Simulation summary

[HSE06 (partly with r²SCAN force constants) + T-matrix and Boltzmann transport] zinc-blende boron nitride, chromium-on-boron substitution (Cr_B), charge +1, 2 unpaired electrons, no free-carrier scattering (remark: the same calculation in r2SCAN missed its lab check on dopants that give free carriers; the defect's scattering is probably a little low; leaves out scattering by the defect's spin or reorientation; from a small supercell, whose images affect the defect strongly): κ_ph (T = 300 K, n_def = 1 × 10¹⁷ cm⁻³) = 900 W/mK, lattice thermal conductivity at 300 K for a defect concentration of 1 × 10¹⁸ cm⁻³ = 868 W/mK, κ_L at 300 K with 1 × 10¹⁹ defects/cm³ = 717 W/mK, phononic thermal conductivity at 300 K with 1 × 10²⁰ defects per cubic centimeter = 384 W/mK, phonon heat conductivity for 1 × 10²¹ defects per cubic centimeter at 300 K = 125 W/mK
[HSE06 (partly with r²SCAN force constants) + T-matrix and Boltzmann transport] B3 aluminum phosphide, yttrium-on-aluminum substitution (Y_Al), neutral, 1e20 defects/cm³ (remark: the same calculation in r2SCAN missed its lab check; from a small supercell, whose images affect the defect strongly): κ_lat at 300 K with boundary scattering (L = 20 nm) = 11.0 W/mK, κ_lat at 300 K with boundary scattering (L = 100 nm) = 21.1 W/mK, κ_lat at 300 K with boundary scattering (L = 1000 nm) = 31.4 W/mK
[HSE06 (partly with r²SCAN force constants) + T-matrix and Boltzmann transport] beta-gallium oxide [C2/m], silicon-on-gallium substitution (Si_Ga), tetrahedral Ga site, charge +1, no free-carrier scattering, 1e20 defects/cm³, averaged over directions (remark: the same calculation in r2SCAN missed its lab check on dopants that give free carriers): lattice thermal conductivity κ_L at 300 K in the mass-only approximation for defect scattering = 15.8 W/mK
[r²SCAN + T-matrix and Boltzmann transport] zinc-blende indium arsenide, antimony-on-indium substitution (Sb_In), charge +2, no free-carrier scattering, 1e20 defects/cm³ (remark: this method missed its lab check on dopants that give free carriers; the defect's scattering is probably a little low; the host's gap nearly or wholly closes in this functional): phonon thermal conductivity at 300 K with defect-induced force-constant changes but no mass difference = 19.3 W/mK
[HSE06 (partly with r²SCAN force constants) + T-matrix and Boltzmann transport] monoclinic ZrO2 [P21/c], C on Zr's site, neutral, C relaxed off the site, like an interstitial beside a vacancy, 1e20 defects/cm³, axes a < b < c (remark: the same calculation in r2SCAN missed its lab check; the host's anharmonic force constants fit less well than usual): lattice contribution to the thermal conductivity parallel to a at 300 K = 8.28 W/mK, κ_ph (∥ b, T = 300 K) = 9.56 W/mK, lattice thermal conductivity perpendicular to the ab plane at 300 K = 7.41 W/mK
[HSE06 (partly with r²SCAN force constants) + T-matrix and Boltzmann transport] wurtzite aluminum nitride, manganese-on-aluminum substitution (Mn_Al), neutral, 4 unpaired electrons, 1e20 defects/cm³, averaged over directions (remark: the same calculation in r2SCAN missed its lab check; leaves out scattering by the defect's spin or reorientation): κ_lat at 300 K with boundary scattering (L = 20 nm) = 28.7 W/mK, κ_lat at 300 K with boundary scattering (L = 100 nm) = 57.9 W/mK, κ_lat at 300 K with boundary scattering (L = 1000 nm) = 93.3 W/mK
[HSE06 (partly with r²SCAN force constants) + T-matrix and Boltzmann transport] β-silicon nitride [P6_3/m], oxygen-on-nitrogen substitution (O_N), 2c (on the threefold axis) N site, charge -1, no free-carrier scattering, 1e20 defects/cm³, averaged over directions (remark: the same calculation in r2SCAN missed its lab check on dopants that give free carriers; the defect's scattering is probably a little low; this method makes the pure crystal's conductivity far too high): κ_lat at 300 K with boundary scattering (L = 20 nm) = 18.0 W/mK, κ_lat at 300 K with boundary scattering (L = 100 nm) = 36.4 W/mK, κ_lat at 300 K with boundary scattering (L = 1000 nm) = 71.3 W/mK
[r²SCAN + T-matrix and Boltzmann transport] hexagonal gallium nitride, interstitial lithium (Li_i), charge +1, no free-carrier scattering, 1e20 defects/cm³ (remark: this method missed its lab check on dopants that give free carriers; the defect's scattering is probably a little low): in-plane (⊥ c) lattice thermal conductivity at 300 K = 162 W/mK, κ_ph(300 K) along c = 161 W/mK
[r²SCAN + T-matrix and Boltzmann transport] zinc-blende GeSi [F-43m], Hf on Ge's site, ordered model, neutral, Hf relaxed off the site, 1e20 defects/cm³ (remark: this method missed its lab check; the real, disordered material conducts heat much less well): lattice thermal conductivity κ_L at 300 K in the mass-only approximation for defect scattering = 50.2 W/mK, phonon thermal conductivity at 300 K with defect-induced force-constant changes but no mass difference = 36.4 W/mK
[PBEsol (partly with r²SCAN force constants) + T-matrix and Boltzmann transport] 4H-silicon carbide, iodine-on-carbon substitution (I_C), 4H polytype, hexagonal (h) C site, charge +3, no free-carrier scattering, 1e20 defects/cm³ (remark: the same calculation in r2SCAN missed its lab check on dopants that give free carriers; the defect's scattering is probably a little low; from a small supercell, whose images affect the defect strongly): in-plane (⊥ c) lattice thermal conductivity at 300 K = 134 W/mK, κ_ph(300 K) along c = 121 W/mK
[r²SCAN + T-matrix and Boltzmann transport] C [Fd-3m], F on C's site, charge -1, 2 unpaired electrons, no free-carrier scattering, 1e20 defects/cm³ (remark: this method missed its lab check on dopants that give free carriers; leaves out scattering by the defect's spin or reorientation): lattice thermal conductivity κ_L at 300 K in the mass-only approximation for defect scattering = 1620 W/mK, phonon thermal conductivity at 300 K with defect-induced force-constant changes but no mass difference = 636 W/mK
[HSE06 (partly with r²SCAN force constants) + T-matrix and Boltzmann transport] α-beryllium oxide, zinc-on-beryllium substitution (Zn_Be), neutral, averaged over directions (remark: the same calculation in r2SCAN missed its lab check): κ_ph (T = 300 K, n_def = 1 × 10¹⁷ cm⁻³) = 382 W/mK, lattice thermal conductivity at 300 K for a defect concentration of 1 × 10¹⁸ cm⁻³ = 375 W/mK, κ_L at 300 K with 1 × 10¹⁹ defects/cm³ = 330 W/mK, phononic thermal conductivity at 300 K with 1 × 10²⁰ defects per cubic centimeter = 181 W/mK, phonon heat conductivity for 1 × 10²¹ defects per cubic centimeter at 300 K = 49.7 W/mK